| compound | symmetry | system | method | remark | result | observed |
|---|---|---|---|---|---|---|
| 2H delafossite AuAlO2 | - | - | PBE | - | average volume per atom 11.5 A^3/atom | - |
| ordered Hg0.5Zn0.5S | R3m | - | PET-OMat-S (machine-learned potential) | - | average volume per atom 23.4 A^3/atom | - |
| LiGa | Fd-3m | - | PBEsol | - | average DOS within approximately ±0.2 eV of the Fermi level 0.182 states/eV per atom; Fermi-surface average of vF 5.398 10⁵ m/s; modulus of rigidity (Hill average) 29.29 GPa; polycrystalline Young's modulus (Hill) 72.92 GPa; elastic constant C11 66.70 GPa; elastic constant C12 38.15 GPa | - |
| Ge4WSiO8 | P2/m | - | PBEsol | - | mean Si-site bond distance (CN = 6) 1.814 Å | - |
| Cs4GaVAs4 | I222 | - | PET-OMat-S (machine-learned potential) | without LO-TO splitting | ω_max(Γ) 299 cm^-1 | - |
| ordered Hf0.5Ti0.5S3 | - | 2D sheet, -2% in-plane biaxial strain | PBE | - | theoretical E_gap 0.29 eV | - |
| TiNbCl6 | Fm-3m | - | PBEsol | - | theoretical E_gap 0.00 eV | - |
| zirconium niobium nitride ZrNb7N8 | P2/m | - | WC | - | average DOS within approximately ±0.4 eV of the Fermi level 0.417 states/eV per atom | - |
| Hg5Se2Te3 | I-4m2 | - | LDA | - | lowest zone-center optical phonon frequency (negative if imaginary) 16.16 cm^-1 | - |
| cubic LaFeO3 | Pm-3m | at 2.5 GPa | PBEsol+U | doubtful | magnetic moment 1.00 μ_B/atom | LaFeO3 (orthorhombic perovskite, Pnma) at ambient pressure: saturation moment per atom 0.0088 μB (single crystal, in a saturating field, weak ferromagnetic moment of canted antiferromagnet) |
| CoPdGeSi | Pmn2_1 | - | MACE-MPA-0 (machine-learned potential) | - | ΔHf -0.38 eV atom⁻¹ | - |
| ordered Sc0.25Al0.75N | Pmm2 | in the unit cell of GaAl3N4 | r²SCAN | - | lowest zone-center optical phonon frequency (negative if imaginary) 178.2 cm^-1 | - |
| Ge2TiSiN4 | I-4 | - | PET-OMAD-S (machine-learned potential) | - | lowest zone-center optical phonon frequency (negative if imaginary) -247.0 cm^-1 | - |
| titanium oxide TiO2 | P3_221 | +1.6% equibiaxial strain in (0001), other strain components zero | GFN1-xTB (tight binding) | - | elastic strain energy 3.220 meV/atom; direction-averaged in-plane stress σip (positive for tension) 1.856 GPa | - |
| strontium calcium tin oxide SrCaSn2O6 | Imm2 | - | TASK | doubtful | hole effective mass mh* harmonically averaged over directions 1.924 mₑ | - |
| Ge6SSe3Te2 | Cm | - | RPBE | - | average electron effective mass 0.27 mₑ | - |
| Ba2HfSnTe6 | P-3m1 | at 3 GPa | PBE | - | lattice parameter a 7.644 Å; length of lattice vector c 6.451 Å; density 6.804 g/cm3; mean NN distance 3.070 Å; mean Sn-site bond distance (CN = 8) 2.999 Å | - |
| In3As2Sb | I-4m2 | - | LDA | - | lowest zone-center optical phonon frequency (negative if imaginary) 40.96 cm^-1 | - |
| CsRbTeI6 | F-43m | uniaxially strained by +3% along [001] | PBE | - | average electron effective mass 0.32 mₑ | - |
| ZnSiN2 | R-3m | in the unit cell of ZnGeN2 | PET-OMat-S (machine-learned potential) | - | modulus of rigidity (Hill average) 40.22 GPa; polycrystalline Young's modulus (Hill) 109.1 GPa; elastic constant C11 278.2 GPa; elastic constant C12 90.29 GPa; elastic constant C13 18.10 GPa; elastic constant C33 328.1 GPa | - |
| LaTi3Si4 | Pm | -3.6% biaxial strain in the (010) plane | revPBE | - | average DOS within approximately ±0.2 eV of the Fermi level 0.602 states/eV per atom | - |
| lithium iron fluoride LiFeF3 | Cmc2_1 | - | PBE+U | - | lattice parameter a 3.255 Å; b-axis length 14.31 Å; length of lattice vector c 4.999 Å | - |
| rocksalt InN | - | - | PBE | - | modulus of rigidity (Hill average) 93.86 GPa; polycrystalline Young's modulus (Hill) 234.4 GPa; elastic constant C11 247.8 GPa; elastic constant C12 109.4 GPa; elastic constant C44 115.1 GPa; VRH Poisson's ratio 0.249 | - |
| ZrMoN2 | P-3m1 | - | LDA | - | average DOS within approximately ±0.2 eV of the Fermi level 0.317 states/eV per atom; Fermi-surface average of vF 3.612 10⁵ m/s | - |
| Cd5S2Se2Te | I-4m2 | uniaxially strained by -4.5% along [001] | PBEsol+D3 | - | average electron effective mass 0.08 mₑ | - |
| rocksalt TaC | - | - | RPBE | - | average DOS within approximately ±0.2 eV of the Fermi level 0.322 states/eV per atom; Fermi-surface average of vF 9.457 10⁵ m/s | - |
| Zr-Mn compound ZrMn2 | Fd-3m | in the unit cell of ZrZn2 | PBE | - | magnetic moment 0.75 μ_B/atom | - |
| cubic SrHfO3 | - | - | PBE | - | ΔHf -3.29 eV atom⁻¹ | SrHfO3 (Pnma): formation enthalpy -426.26 kcal/mol (298 K) |
| NaHF2 | R-3m | - | PBE+D4 | - | static dielectric constant κ 4.8 | - |
| B2NP | R3m | - | r²SCAN | - | theoretical E_gap 0.55 eV | - |
| manganese ruthenium indium carbide Mn3Ru3In2C2 | P4mm | - | MACE-MPA-0 (machine-learned potential) | - | average volume per atom 13.4 A^3/atom | - |
| iridium nickel silicide IrNiSi2 | P4mm | - | r²SCAN | - | average DOS within approximately ±0.2 eV of the Fermi level 0.370 states/eV per atom; Fermi-surface average of vF 4.730 10⁵ m/s | - |